{"formula": "InPtCoHf", "sg": "R3m", "case": "substitutional mercury on the indium site, site fraction 1/8", "xc": "SevenNet-l3i5 (machine-learned potential)", "substitution energy [eV]": 0.6}